Computed values

compound, symmetry, functional, result
SrAu6InSb2, Cmcm, DFT-r2SCAN, enthalpy of formation -0.32 eV/atom
PtOsZr₂Sb₂, #122, r2SCAN + SOC, valence-band spin-splitting energy 0.00 meV; conduction band spin-splitting energy 0.00 meV